Simulation summary

Task: estimate the LDA against the same mixture relaxed again result for NbPtAl intermetallic (space group F-43m, no. 216) (compare: mixture).
Answer: formation energy with respect to competing phases (LDA) 86 meV/atom

Q: What does LDA against the same mixture relaxed again give for Pb2Sc5Zr2N6 (lead scandium zirconium nitride) (space group P63/mmc, no. 194) (compare: mixture)?
A: The formation energy with respect to competing phases (LDA) is 67 meV/atom.

Task: estimate the LDA against the same mixture result for Ta7PtB8 (tantalum platinum boride) (space group Pmmn, no. 59) (compare: mixture).
Answer: formation energy with respect to competing phases (LDA) 8 meV/atom

Task: estimate the LDA against the same mixture relaxed again result for W2MoAu2Si5 (tungsten molybdenum gold silicide) (space group Pmmn, no. 59) (compare: mixture).
Answer: formation energy with respect to competing phases (LDA) 40 meV/atom

Q: What does LDA against the same mixture relaxed again give for Al2BeO6Si (space group Pna21, no. 33) (compare: mixture)?
A: The formation energy with respect to competing phases (LDA) is 10 meV/atom.

Q: What does LDA against the same mixture relaxed again give for iron gallium telluride (space group P63/mmc, no. 194) (compare: mixture)?
A: The formation energy with respect to competing phases (LDA) is -1 meV/atom.

Q: What does LDA against the same mixture relaxed again give for tetragonal yttrium dicarbide (space group I4/mmm, no. 139) (compare: mixture)?
A: The formation energy with respect to competing phases (LDA) is 78 meV/atom.

Q: What does LDA against the same mixture relaxed again give for BaGeNiO (space group P4/nmm, no. 129) (compare: mixture)?
A: The formation energy with respect to competing phases (LDA) is 61 meV/atom.

Task: estimate the LDA against the same mixture relaxed again result for La4CuSb4 (space group P-43m) (compare: mixture).
Answer: formation energy with respect to competing phases (LDA) 14 meV/atom

Task: estimate the LDA against the same mixture relaxed again result for CsNi2Te3 (space group R-3m) (compare: mixture).
Answer: formation energy with respect to competing phases (LDA) 58 meV/atom

Q: What does LDA against the same mixture relaxed again give for KTi4GeO2Te2 (space group P4/mmm) (compare: mixture)?
A: The formation energy with respect to competing phases (LDA) is 42 meV/atom.

Q: What does LDA against the same mixture relaxed again give for Ca3Cu3Hf8SrTe6Y2 (space group I4/mmm, no. 139) (compare: mixture)?
A: The formation energy with respect to competing phases (LDA) is 31 meV/atom.

Q: What does LDA against the same mixture relaxed again give for CsBa11Th4Au24Zn8 (space group P6/mmm) (compare: mixture)?
A: The formation energy with respect to competing phases (LDA) is 13 meV/atom.

Q: What does LDA against the same mixture relaxed again give for Li7Hf14N18 (lithium hafnium nitride) (space group C2/m, no. 12) (compare: mixture)?
A: The formation energy with respect to competing phases (LDA) is -1 meV/atom.

Q: What does LDA against the same mixture relaxed again give for Al2Si2O7 (space group P21/c) (compare: mixture)?
A: The formation energy with respect to competing phases (LDA) is 39 meV/atom.

Q: What does LDA against the same mixture relaxed again give for NbZnAl2 intermetallic (space group P4/mmm, no. 123) (compare: mixture)?
A: The formation energy with respect to competing phases (LDA) is 65 meV/atom.